First-principles data

rev-vdW-DF2//r²SCAN+rVV10 run on hydroxylated m-HfO2(-111), OH_t = 2.3 nm⁻² and OH_br = 2.3 nm⁻² (t = terminal, br = bridging), reaction O-H* + (O)2Hf(NEtMe)2* → (O)3Hf(NEtMe)* + HNEtMe (later ligand exchange; following O-H* + Hf(NEtMe)4 → O-Hf(NEtMe)3* + HNEtMe and then O-H* + O-Hf(NEtMe)3* → (O)2Hf(NEtMe)2* + HNEtMe; the grafted Hf is bonded to three O of the surface), A = 1.31 nm² per surface cell (remark: not checked against measurements) finished: reaction energy (to the separated products) = 2.25 eV, reaction energy (to the separated products, at the best site found) = 1.41 eV, reaction energy (to the adsorbed products, before desorption) = 0.63 eV, desorption energy of the gaseous product = 1.62 eV
rev-vdW-DF2//r²SCAN+rVV10 run on amorphous SiO2 with 4.1 OH/nm², reaction [C4H7O2]* + Ru(EtCp)2 → EtCp* + [C4H7O2]Ru(EtCp) (Ru(EtCp)2 = bis(ethylcyclopentadienyl)ruthenium) at a full inhibitor layer of butanoic acid (bound by nPrCOOH + OH* → C4H7O2* + H2O; 3.4 per nm²), less one molecule per cell,, A = 1.45 nm² per cell (remark: not checked against measurements; one patch of a glass that a learned potential made; the slab has a lower form) finished: reaction energy (from the separated reactants to the adsorbed products) = 1.99 eV, reaction energy (from the separated reactants to the separated products) = 2.65 eV
RPBE//rev-vdW-DF2 run on elementary step *Zn(C2H5) + *MoOF4 → *Zn(C2H5)F + *MoOF3 on the Mo(110) surface (remark: this method puts whole depositions too far uphill) finished: reaction energy (each species adsorbed separately) = 0.11 eV
r²SCAN+rVV10 run on amorphous Al2O3 with 7.2 OH per nm², reaction Mo(MeCp)(CO)2(NO) → Mo(MeCp)(CO)(NO)* + CO (Mo(MeCp)(CO)2(NO) = dicarbonyl(methylcyclopentadienyl)(nitrosyl)molybdenum), 1.11 nm² cell (remark: not checked against measurements; one patch of a glass that a learned potential made; the slab has a lower form) finished: reaction energy (from the separated reactants to the adsorbed products) = -0.27 eV, reaction energy (from the separated reactants to the separated products) = -0.05 eV, desorption energy of the gaseous product = 0.22 eV
r²SCAN+rVV10//rev-vdW-DF2 run on reaction Ni(dmap)2* → Ni(CH3N(CH3)CH2C(CH3)O)(dmap)* + H* on Al/Ni-terminated NiAl(110), dmap: 1-dimethylamino-2-propoxide (remark: this method puts whole depositions too far uphill) finished: reaction energy (each species adsorbed separately) = -0.41 eV
ωB97M-V//r²SCAN+rVV10 run on amorphous Si3N4 with 4.3 F and 4.3 NH per nm², reaction Hf(NMe2)4 → Hf(NMe2)3* + NMe2* (opening one of the surface's Si-N bonds; Hf(NMe2)4 = tetrakis(dimethylamido)hafnium), 1.16 nm² cell (remark: not checked against measurements; its edge-sharing tetrahedra may be unusually reactive; one patch of a glass that a learned potential made; the slab has a lower form) finished: reaction energy (from the separated reactants to the adsorbed products) = -1.53 eV
RPBE//r²SCAN+rVV10 run on RuAl(110) with 9.0 F per square nanometre adsorbed on its terrace, etch step *AlF + *F → AlF2(g) (the Al is an adatom, and takes F from the terrace), surface area of 1.00 nm² per cell (remark: not checked against measurements; its electronic state is in doubt; r2SCAN+rVV10's magnetism here may be an artefact; the open-shell product is less sure) finished: reaction energy (to the separated products) = 1.68 eV, desorption energy of the gaseous product = 2.12 eV
rev-vdW-DF2 run on the reaction Si3H8* + Br* → SiH3SiH2SiH2* + HBr* on Si-terminated NbSi2(10-12) (remark: not checked against measurements) finished: reaction energy (each species adsorbed separately) = 0.98 eV
r²SCAN+rVV10 run on bare W(110), reaction SiMe3(NHSiMe3) → C6H18NSi2* + H* (by C-H scission; SiMe3(NHSiMe3) = hexamethyldisilazane), 1.13 nm² cell (remark: not checked against measurements) finished: reaction energy (from the separated reactants to the adsorbed products) = -2.54 eV
RPBE//rev-vdW-DF2 run on CH2CO(a) → CHCO(a) + H(a) on the Rh(111) facet (remark: not checked against measurements) finished: reaction energy (each species adsorbed separately) = -0.26 eV
optB88-vdW//rev-vdW-DF2 run on NH2(a) → NH(a) + H(a) on the Cu(111) facet (remark: not checked against measurements) finished: reaction energy (each species adsorbed separately) = 0.45 eV
r²SCAN on r²SCAN+rVV10 geometries run on amorphous InGaZnO4, reaction Ga-O + H2 → Ga-H + H-O of one molecule with one Ga-O bond, at one 2.13 Å bond picked for a low transition state, with the attacked Ga bonded to 5 O, and the leaving O to 2 Zn, 1 In and 1 Ga at angles of 93°, 121° and 129° to the bond (remark: the same calculation in r2SCAN+rVV10 missed its lab check on reaction energies; a learned potential made the glass; the search is unsure in glasses with a metal; reducing the cations instead may be far more favourable) finished: reaction energy (from the free gas and the empty glass, negative if favourable) = 0.82 eV
HSE06-D3(BJ)//r²SCAN+rVV10 run on fluorinated (010)-oriented beta-phase Ga2O3, fluorine areal density 11.6×10¹⁴ cm⁻², ligand transfer F* + SiCl4 → Cl* + SiFCl3, which hands Cl to a top Ga atom (originally bonded to 3 F and 2 O; already with 2 Cl in place of as many F), surface area of 1.37 nm² per cell (remark: not checked against measurements; other bonds change too; the surface is metastable, as it has a lower form) finished: reaction energy (from the separated reactants to the separated products) = -0.47 eV, reaction energy (from the separated reactants to the adsorbed products, before desorption) = -0.91 eV, desorption energy of the gaseous product = 0.43 eV
optB88-vdW//rev-vdW-DF2 run on bond scission of adsorbed SiBr2N(CH3)2 that gives N(CH3)2* and SiBr2* on Si-terminated C54-type TiSi2(111) (remark: not checked against measurements) finished: reaction energy (each species adsorbed separately) = 0.37 eV
RPBE//rev-vdW-DF2 run on splitting of surface-bound SiCl3OC(CH3)(CHC(CH3)(O)) into surface-bound acac and SiCl3 fragments on the NiSi2(111) slab terminated by silicon, acac: acetylacetonate (remark: not checked against measurements; a lower, chelated state may have been missed) finished: reaction energy (each species adsorbed separately) = -0.43 eV
optB88-vdW//rev-vdW-DF2 run on the reaction Ir(acac)(CO)* → Ir(acac)* + CO* on Ir(211), acac: acetylacetonate (remark: this method puts whole depositions too far uphill) finished: reaction energy (each species adsorbed separately) = -0.31 eV